With PET-OMAD-S (machine-learned potential), we obtain for cubic In₄SbAs₃ (P-43m, no. 215) a bulk modulus K of 52 GPa.
Calculations on the (001) face of monoclinic CoPt (P2/m, no. 10) (film 12.9 angstroms in thickness) with SevenNet-l3i5 (machine-learned potential) yield a surface formation energy of 1.95 J m-2.
With PBEsol, we obtain for tetragonal Ba₂SrCaTi₄O₁₂ (I4/mmm, no. 139) (remark: doubtful) a directionally averaged hole effective mass (harmonic mean) of 1.105 m₀.
With r2SCAN, we obtain for the (0001) face of hcp indium (film 13.2 angstroms in thickness) a surface formation energy of 0.39 J m-2. In experiments on In (I4/mmm), the mean surface energy is 0.6 J/m².
Calculations on monoclinic In₄AlP₄As (Cm, no. 8) with PET-OMat-S+D3(BJ) (machine-learned potential) yield a polycrystalline shear modulus in the Voigt-Reuss-Hill approximation of 32.29 GPa, a polycrystalline Young's modulus (Hill) of 83.29 GPa, a highest Γ-point phonon frequency of the simulation cell of 420.4 cm^-1, a Poisson's ratio (Voigt–Reuss–Hill average) of 0.290, a Vickers hardness predicted by an empirical model of 4.876 GPa and an isotropic aggregate V_P of 4.884 km/s.
Calculations on GaBP2 (R3m) with PET-OMAD-S (machine-learned potential) yield a V/N of 15.5 Å³ per atom.
Calculations on the As_Ge defect (site 2 of 6) in monoclinic SnSiGe₂ (Pm, no. 6) (doped with 8.33% arsenic) with PBE yield a N(E) within ~0.4 eV of E_F of 0.145 states/eV per atom.
Calculations on the N_O defect (3-fold site) in gamma-HMnO₂ (1/16 substitution) with PBEsol yield a substitutional energy of 2.70 eV.
Calculations on orthorhombic WMoCuAl₅ (Cmmm, no. 65) (ε_biaxial = +1.5%, strain plane (110) in the ordered-cell basis) with rev-vdW-DF2 yield a N(E) within ~0.4 eV of E_F of 0.191 states/eV per atom.
With LDA, we obtain for zinc-blende BP (F-43m) (remark: doubtful) an average electronic part of the relative permittivity of 9.192 and a mean long-wavelength refractive index of 3.032. As measured, BP (F-43m) has an electronic permittivity of 8.2 (zinc-blende) and a refractive index of 3 (at 632.8 nm, 298 K, Brewster angle).
With MS2, we obtain for the Bi_Te defect in monoclinic Ge₄S₂SeTe (Pm, no. 6) (1/4 substitution) (remark: doubtful: it includes the strain energy of another functional's geometry) a substitutional energy of 1.02 eV.
With LDA, we obtain for TiNiSi2 (P4/mmm) a N(E) within ~0.4 eV of E_F of 0.512 states/eV per atom.
Calculations on TaNbP4 (Cm) with r2SCAN yield a calculated E_LUMO − E_HOMO of 0.000 eV.
With PBE, we obtain for the V_O× defect in monoclinic sodium hydroxide (24-atom supercell, elemental reference states) (remark: doubtful: it includes the strain energy of another functional's geometry) an energy of formation of 3.52 eV.
Calculations on orthorhombic Pt₂GeSi (Pmma, no. 51) with PBE yield a N(E) within ~0.2 eV of E_F of 0.184 states/eV per atom, a polycrystalline shear modulus in the Voigt-Reuss-Hill approximation of 65.15 GPa and a polycrystalline Young's modulus (Hill) of 172.1 GPa.
Calculations on the (10-10) face of 4H-silicon carbide (H-capped slab of thickness 5.3 Å) with PBE+D3 yield an electron affinity (EA) of 1.94 eV.
Calculations on the (11-20) face of trigonal SrMg₂N₂ (P-3m1, no. 164) (film 7.3 angstroms in thickness) with LDA yield an electron affinity (EA) of 2.98 eV.
Calculations on the V_Mg× defect (site 2 of 3) in monoclinic Mg₅CdO₆ (C2/m, no. 12) (36-atom supercell, elemental reference states) with RPBE (remark: doubtful: it includes the strain energy of another functional's geometry) yield an energy of formation of 7.54 eV.
With PBE, we obtain for cubic Si₄Ge₃C (P-43m, no. 215) a ρ_calc of 3.820 g cm⁻³, an average nearest-neighbor distance of 2.169 Å, a lattice parameter along the a axis of 5.299 Å, a Ge–neighbour distance averaged over the 4 closest atoms of 2.394 Å and a C–neighbour distance averaged over the 4 closest atoms of 2.034 Å.
With TPSS, we obtain for the V_N× defect (site 4 of 6) in monoclinic ZnAl₆SnN₈ (Pm, no. 6) (cell size N_atoms = 32) a net magnetic moment of the simulation cell (spin only) of 1 μB and a maximum site-projected spin moment of 0.097 μB.
With LDA, we obtain for the (100) face of triclinic Li₉Al₄ (P-1, no. 2) (film 4.3 angstroms in thickness) a calculated band-gap energy of 0.00 eV.
Calculations on MoW3Ge4Si4 (I4mm) with PBEsol yield a lattice parameter along the a axis of 4.600 Å and a unit cell dimension c of 16.00 Å.
With PBEsol, we obtain for a neutral Lu vacancy in LaLuO3 (P-3m1) (30-atom cell) a net magnetic moment of the simulation cell (spin only) of 2.998 μB and a maximum site-projected spin moment of 0.244 μB.
Calculations on a sheet of Hf2SnS6 (C2/m) (2 layers) with LDA yield a directionally averaged hole effective mass (harmonic mean) of 0.343 m₀.
With HSE06@PBE, we obtain for litharge (lead monoxide) a calculated band-gap energy of 2.01 eV. As measured, it has a band gap of 1.92 eV (α-PbO litharge, tetragonal).
Calculations on the (110) face of α-cesium chloride (Pm-3m, no. 221) (film 14.4 angstroms in thickness) with PBEsol yield an ionization potential of 5.46 eV. Measurements on CsCl (Pm-3m) find an ionisation energy of 7.71 eV (photoelectric threshold).
Calculations on a neutral O vacancy in TiAlO3 (R3c) (40-atom cell, from the pure elements) with MACE-MPA-0 (machine-learned potential) yield an energy of formation of 5.83 eV.
Calculations on cubic LaY₃Al₄O₁₂ (Im-3m, no. 229) with HSE06@PBE yield a calculated band-gap energy of 4.83 eV.
With r2SCAN, we obtain for B substituting for C (site 2 of 7) in SnSi6C7 (R3m) (14.3% B) a lattice parameter along the a axis of 3.134 Å, a unit cell dimension c of 55.64 Å, an average distance from the dopant site to its 4 nearest neighbors of 2.131 Å and a per-atom volume change ΔV/V_0 of 1.528 %.
Calculations on the (100) surface of NaZnSb (P4/nmm) (4.4 Å film) with PBEsol yield an electron affinity (EA) of 2.96 eV.
Calculations on the (010) face of triclinic MgAl₄ (P-1, no. 2) (film 18.8 angstroms in thickness) with LDA yield a N(E) within ~0.2 eV of E_F of 0.404 states/eV per atom.
With WC, we obtain for a two-dimensional structure of BiSbSeTe₂ an electron affinity (EA) of 4.62 eV.